Simulation summary

CaAu2Ge2 (calcium gold germanide) (No. 139)
functional: r2SCAN
computed bandgap: 0.0 eV